First-principles data

1. Mg₂Be₂SSe₃ (P3m1): PET-OMAD-S (machine-learned potential) ΔH_f -1.00 eV/atom
2. Mg₂Y (I4/mmm): DFT-PBEsol stiffness matrix element C13 33.98 GPa, stiffness matrix element C33 54.31 GPa, stiffness matrix element C44 41.86 GPa, Poisson's ratio (Hill) 0.249, speed of sound (longitudinal, polycrystalline) 4.913 km s⁻¹, S-wave velocity of the polycrystalline material 2.840 km s⁻¹
3. In₄BP₄As (I-4m2), at 1 GPa: HISS calculated minimum direct energy gap 1.103 eV
4. NbRuNiAl (I-4m2): MVS calculated energy band gap 0.00 eV
5. MgLa₂TiO₆ (C2/m): HSE06+BSE (remark: doubtful) exciton binding energy (lowest direct state) 0.766 eV, lowest dipole-allowed exciton energy 4.517 eV, index of refraction n at a wavelength of 589 nm accounting for electron-hole attraction 2.273
6. ScPt2Zn2Ga2 (R-3m): DFT-HSE06 calculated energy band gap 0.00 eV
7. ZrPtS₃Te (P3m1), -0.5% biaxial strain in the (0001) plane: rVV10 cell volume per atom 23.3 Å3/atom
8. TaRh₂Al (I4/mmm): MACE-MPA-0 (machine-learned potential) min. optical phonon freq. at Γ (imag. as negative) 109.3 cm⁻¹
9. BaBSe₃ (P1): r2SCAN0 calculated energy band gap 2.94 eV
10. Pb₄CdSTe₄ (R-3m), -0.8% biaxial strain in the (0001) plane: DFT-HSE06 lattice parameter along the a axis 4.432 Å, lattice parameter c 55.07 Å, density 7.888 g cm⁻³, nearest-neighbor distance averaged over all atoms 3.109 Å, minimum distance from Te to its nearest neighbors 3.052 Å, distance from tellurium to the furthest atom in its first coordination sphere 3.242 Å
11. Y₃GeTe₂ (P-3m1): HISS+SOC calculated energy band gap 0.00 eV
12. Pt₃TeS₂Se₃ (Cm), -1% uniaxial strain along [010]: HSE06+D3(BJ) calculated energy band gap 0.00 eV
13. ReMo₃Se₈ (P-6m2): HSE06+D3(BJ) (remark: without LO-TO splitting) highest-frequency Γ mode without LO–TO splitting 377 cm⁻¹
14. CdZn₃Se₂Te₂ (P3m1): PBEsol+D3 (remark: doubtful: it includes the strain energy of another functional's geometry) ΔH_f -0.42 eV/atom
15. PdCuPO (P4/nmm): WC density of states within about 0.2 eV of the Fermi energy 0.598 states/eV per atom
16. In₂Al₂N₃As (Cm): DFT-HSE06 calculated energy band gap 0.00 eV